Calculated properties

crystal  space group  system  method  remark  result  experiment
Nb1 Pd2  I4/mmm  -  HSE06  -  calculated energy band gap 0.00 eV  -
Mg1 S5 Se1 Zn5  P3m1  neutral vacant Se site (Va_Se), 48-site supercell, all Δμ = 0 relative to the elemental phases  HSE06  -  formation enthalpy 3.78 eV  -
chalcopyrite copper gallium telluride  -  neutral vacant Cu site (Va_Cu), 32-site supercell, all Δμ = 0 relative to the elemental phases  PBEsol  -  formation enthalpy 0.33 eV  -
Rh2Sn  Pnma  (110) surface, 8.4 Å film  HSE12  -  work function φ 4.34 eV  -
Cd1 Se1 Te2 Zn2  C222  neutral vacant Se site (Va_Se), 24-atom simulation cell  PBEsol  -  DOS within ~0.4 eV of E_F 0.119 states/eV per atom  -
Cd4 Hg1 Se1 Te4  Cm  Zn-for-Cd substitution (Zn_Cd) (site 4 of 4), substitution level 1/12  LDA  doubtful: it includes the strain energy of another functional's geometry  ΔE_sub -0.10 eV  -
Sr5V4O15  P-3m1  -  r²SCAN  doubtful: two programs disagree under PBEsol  E_form -3.02 eV/atom  -
Fe2 Lu1 Si2  I4/mmm  (100) surface plane, thickness t = 3.9 Å  r²SCAN  -  magnetization M 0.96 μB per atom  -
ThCr2Si2-type LaCo2Si2  I4/mmm  neutral Si-on-Co antisite (Si_Co), 25-atom simulation cell  r²SCAN  -  avg. 1NN radial relaxation around the defect (+ outward, − inward) 0.112 Å; maximum atomic displacement in the host lattice 0.119 Å  -
Ca3 Ga4 Si2  C2/m  (001) surface plane, thickness t = 16.5 Å  LDA  -  work function φ 3.92 eV  -
V2Sn3Te10  C2/m  -  r²SCAN  doubtful  E_form -0.24 eV/atom  -
Co1 Fe1 Si1  P-62m  -  HSEsol  -  DOS within ~0.4 eV of E_F 0.251 states/eV per atom; DOS spin polarization near E_F -24.94 %; max. atomic spin moment m_s 2.782 Bohr magnetons  -
La1 Se1 Sn1  P4/nmm  (100) surface plane, thickness t = 4.2 Å  HSE06  doubtful  E_vac − E_CBM 4.35 eV  -
Al6 Nb1 Ni3 Ta2  Cm  neutral vacant Al site (Va_Al) (site 1 of 6), 36-atom simulation cell  r²SCAN  doubtful: a label or description may not fit the structure that was computed  avg. 1NN radial relaxation around the defect (+ outward, − inward) -0.160 Å  -
Al1 Ru2 Si1  P4/mmm  -  rVV10  -  DOS within ~0.2 eV of E_F 0.447 states/eV per atom; average electron speed at the Fermi level 5.479 10⁵ m/s  -
Ag3 Au1 Cu2 Ga4  Amm2  -  r²SCAN  -  density 9.703 g/cc; mean distance to the closest neighbouring atom 2.589 Å; unit cell dimension a 4.887 Å; unit-cell edge length b 4.785 Å; lattice constant c 13.56 Å; average bond length from Ag to its 10 closest atoms 2.800 Å  -
BeCdSe2  Pmn21  (100) surface, 7.8 Å film  r²SCAN+SOC  -  E_vac − E_VBM 6.15 eV  -
Ti8N3O2  C2/m  (110) surface, 10.1 Å film  LDA  -  DOS within ~0.2 eV of E_F 0.799 states/eV per atom  -
As1 Mn1 O1 Zn1  P4mm  neutral vacant O site (Va_O), 32-site supercell, all Δμ = 0 relative to the elemental phases  r²SCAN+rVV10  -  formation enthalpy 3.64 eV  -
Cd4 Te5 Zn1  Cm  neutral vacant Cd site (Va_Cd) (site 4 of 4), 30-site supercell, all Δμ = 0 relative to the elemental phases  r²SCAN+D3(BJ)  doubtful  formation enthalpy 2.76 eV  -
Cu2SnS3 (dicopper tin trisulfide)  Imm2  -  r²SCAN  -  unit cell dimension a 3.877 Å; unit-cell edge length b 11.49 Å; lattice constant c 5.383 Å; density 4.737 g/cc; mean distance to the closest neighbouring atom 2.317 Å; minimum distance between any two atoms 2.291 Å  Cu2SnS3 (cubic, F-43m): density = 4.69 g/cm³ (X-ray density from lattice parameters)
Al1 Ge1 Ni1  F-43m  -  PBEsol  -  DOS within ~0.4 eV of E_F 0.337 states/eV per atom  -
pyrophyllite dehydroxylate (Al2Si4O11)  -  ultrathin sheet, 1 layer thick  rVV10  -  calculated energy band gap 4.15 eV  -
C1 Mo2 N3 Nb2  P2/m  -  PBEsol  -  DOS within ~0.2 eV of E_F 0.272 states/eV per atom; isotropic shear modulus μ (Hill approximation) 208.9 GPa; E_Hill 524.2 GPa; Poisson's ratio ν_H in the Hill approximation 0.254; polycrystalline longitudinal elastic wave velocity v_l 8.482 km s⁻¹; polycrystalline shear wave velocity 4.868 km s⁻¹  -